Calculated properties

FeAs (space group No. 194), initialized in the wurtzite phase / AM05 (remark: not the ground state) / total magnetic moment per atom: 0.83 Bohr magnetons per atom
GaMn$_3$ (space group No. 225), in the Mn$_3$Si lattice / r2SCAN / total magnetic moment per atom: 1.50 Bohr magnetons per atom; vs expt.: unstrained GaMn3 (D0_22, I4/mmm): saturation moment per atom = 0.1 μB
Mn$_2$SSe (space group No. 156), ε$_{biax}$ = -0.8% in the (10-10) plane / PBE (remark: not the ground state) / total magnetic moment per atom: 2.49 Bohr magnetons per atom
PtVS$_4$ (space group No. 10) / PBE+D3(BJ) / total magnetic moment per atom: 0.18 Bohr magnetons per atom
AlMn$_2$Nb (space group No. 225), ferromagnetic / LDA / total magnetic moment per atom: 0.50 Bohr magnetons per atom
Mn$_4$Se$_3$Te, 2D slab, uniaxial ε = +1.5% along the shortest lattice translation / WC / total magnetic moment per atom: 0.69 Bohr magnetons per atom
VYCaO$_4$ (space group No. 63) / PBE+U / total magnetic moment per atom: 0.00 Bohr magnetons per atom
Ho$_3$YN$_4$ (space group No. 221) / r2SCAN / total magnetic moment per atom: 1.50 Bohr magnetons per atom
Ti$_2$Si$_3$C$_3$Sn$_2$ (space group No. 160) / LDA / total magnetic moment per atom: 0.00 Bohr magnetons per atom
ZnEu$_2$Se$_3$ (space group No. 139) / r2SCAN / total magnetic moment per atom: 2.26 Bohr magnetons per atom
MoHfCl$_6$ (space group No. 149), external pressure of 3 GPa / r2SCAN / total magnetic moment per atom: 0.25 Bohr magnetons per atom
TaV3O8 (space group Amm2) / PBEsol / total magnetic moment per atom: 0.33 Bohr magnetons per atom
MnZn$_2$P$_2$O$_9$ (space group No. 108) / r2SCAN / total magnetic moment per atom: 0.21 Bohr magnetons per atom
AlCu$_2$Co$_2$ (space group No. 139) / SCAN / total magnetic moment per atom: 0.58 Bohr magnetons per atom
Pt$_2$FeMn (space group No. 119) / RPBE (remark: not the ground state) / total magnetic moment per atom: 1.84 Bohr magnetons per atom
MoNiPb$_2$O$_6$ (space group No. 225) / LAK / total magnetic moment per atom: 0.20 Bohr magnetons per atom
FeNi (space group Pm-3m) / SCAN / total magnetic moment per atom: 1.86 Bohr magnetons per atom; vs expt.: Fe0.5Ni0.5 (alloy, Fm-3m): saturation moment per atom = 1.56 μB (single crystal, 300 K, disordered, volume magnetization)
FeRu (space group Pm-3m) / r2SCAN (remark: not the ground state) / total magnetic moment per atom: 1.98 Bohr magnetons per atom
PdCo (space group No. 187) / PW91 / total magnetic moment per atom: 1.10 Bohr magnetons per atom; vs expt.: PdCo (Fm-3m): saturation moment per atom = 1.16 μB (extrapolated to 0 K and infinite field, magnetic induction)
PbMnCl6 (space group Pmma) / rVV10 / total magnetic moment per atom: 0.48 Bohr magnetons per atom
Ag6V2O7 (space group P2/c) / r2SCAN / total magnetic moment per atom: 0.00 Bohr magnetons per atom
CuCo$_5$ (space group No. 187), ε$_{biax}$ = -3% in the (0001) plane / LDA / total magnetic moment per atom: 1.26 Bohr magnetons per atom
spinel CdCr2Se4 (space group Fd-3m) / LDA / total magnetic moment per atom: 0.86 Bohr magnetons per atom; vs expt.: saturation moment per atom = 0.771 μB (spinel, 4 K)
MnVSr$_3$O$_8$ (space group No. 160), +3% biaxial strain in (0001), no Poisson relaxation / PBEsol / total magnetic moment per atom: 0.15 Bohr magnetons per atom